Computed values

GGA-PBEsol run on Co2NiCu in Imm2 finished: formation energy per atom = 0.10 eV/atom